HfZrTiPd2Ni2As4 in Pm | r²SCAN | ρ: 8.669 g/cm3 | average nearest-neighbour interatomic distance: 2.472 angstrom | length of lattice vector a: 6.444 angstrom | cell length b: 3.824 angstrom | lattice parameter c: 7.366 angstrom | angle between the a and c axes of the conventional cell: 90.78 °
TiNbO₄ in #8 | PBEsol (remark: doubtful: the result may have an error that comes from the set-up or the analysis) | DOS within ~0.4 eV of E_F: 0.531 states/eV per atom